Calculations on the reaction [C5H7O2]* + Ru(cymene)(chd) → [C5H7O2]Ru(cymene)* + chd (Ru(cymene)(chd) = (1,3-cyclohexadiene)(p-cymene)ruthenium) at a full inhibitor layer of acetylacetone (enol) (bound by Hacac → C5H7O2* + ½ H2; 3.4 per nm²) on bare TiN(100) surface (1.78 nm² cell, gas at 10 Pa) with transition-state theory on rev-vdW-DF2//r2SCAN+rVV10 (remark: not checked against measurements; from a constrained structure, not a true saddle; with estimated vibrations) yield a log10 of the reaction probability per collision (250 °C) of -54.8. With transition-state theory on optB88-vdW//r2SCAN+rVV10, we obtain for the reaction [C4H9S]* + Ru(EtCp)2 → EtCp* + [C4H9S]Ru(EtCp) (Ru(EtCp)2 = bis(ethylcyclopentadienyl)ruthenium) at a full inhibitor layer of butanethiol (bound by BuSH → C4H9S* + H*; 2.5 per nm²), less one molecule per cell, on bare TiC(100) (1.21 nm² cell, gas at 10 Pa) (remark: not checked against measurements; no saddle was found; the products lie above the transition state; with estimated vibrations) a log10 of the reaction probability per collision (250 °C) of -18.2. Calculations on the reaction Mo(CO)6 → MoC4O4* + CO* + CO* on clean WC(0001) (W-terminated) (0.88 nm² cell, gas at 10 Pa) with transition-state theory on rev-vdW-DF2//r2SCAN+rVV10 (remark: this method missed its lab check on sticking probabilities; a higher saddle may lie on the way; an upper limit; no saddle was found) yield a log10 of the reaction probability per collision (250 °C) of 0.0. Calculations on the reaction [C6H6N]* + Cu(hfac)2 → hfac* + [C6H6N]Cu(hfac) (Cu(hfac)2 = bis(hexafluoroacetylacetonato)copper) at a full inhibitor layer of aniline (bound by aniline → C6H6N* + ½ H2; 5.4 per nm²), less one molecule per cell, on bare copper(111) (1.48 nm² cell, gas at 10 Pa) with transition-state theory on r2SCAN+rVV10 (remark: not checked against measurements; a surface atom is drawn up, over an unknown barrier; no saddle was found; the products lie above the transition state; with estimated vibrations) yield a log10 of the reaction probability per collision (250 °C) of -26.4. With transition-state theory on HSE06-D3(BJ)//r2SCAN+rVV10, we obtain for the reaction MoOF3* + H2 → MoHOF2* + HF on native Mo oxide modelled as amorphous MoO₃ at an OH density of 4.1 nm⁻², after the reaction O-H* + MoOF₄ → O-MoOF₃* + HF (1.46 nm² cell, gas at 10 Pa) (remark: not checked against measurements; from a constrained structure, not a true saddle; one patch of a glass that a learned potential made; the precursor's own reaction is doubtful; with estimated vibrations) a log10 of the reaction probability per collision (250 °C) of -15.9. Calculations on the reaction [C4H11O3Si]H* + MoCl5 → [C4H11O3Si]MoCl4* + HCl at a full inhibitor layer of butyltrihydroxysilane (bound by Si(nBu)(OH)3 → SiC4H11O3* + ½ H2; 5.2 per nm²) on bare molybdenum(110) (1.54 nm² cell, gas at 10 Pa) with transition-state theory on rev-vdW-DF2//r2SCAN+rVV10 (remark: not checked against measurements; an unconfirmed saddle; each molecule is taken to wait as the bound ion; the reference layer relaxed to a lower form; with estimated vibrations) yield a log10 of the reaction probability per collision (400 °C) of -8.2. Calculations on the reaction OH* + OctPO3H2 → C8H18O3P* + H2O (with further changes of bonds; OctPO3H2 = octylphosphonic acid) on amorphous HfO₂ surface bearing 6.7 OH groups per nm² (2.39 nm² cell, gas at 10 Pa) with transition-state theory on rev-vdW-DF2//r2SCAN+rVV10 (remark: this method missed its lab check on sticking probabilities; a lower path may exist; no saddle was found; one patch of a glass that a learned potential made; with estimated vibrations) yield a log10 of the reaction probability per collision (250 °C) of 0.0. Calculations on the reaction [C2H5O]* + Mo(NtBu)2(NMe2)2 → NMe2* + [C2H5O]Mo(NtBu)2(NMe2) (Mo(NtBu)2(NMe2)2 = bis(tert-butylimido)bis(dimethylamido)molybdenum) at a full inhibitor layer of ethanol (bound by EtOH + OH* → C2H5O* + H2O; 5.4 per nm²), less one molecule per cell, on amorphous Al2O3 with 7.2 OH per nm² (1.11 nm² cell, gas at 10 Pa) with transition-state theory on optB88-vdW//r2SCAN+rVV10 (remark: not checked against measurements; from a constrained structure, not a true saddle; one patch of a glass that a learned potential made; the constraint may raise the top; the slab has a lower form; with estimated vibrations) yield a log10 of the reaction probability per collision (250 °C) of -15.3.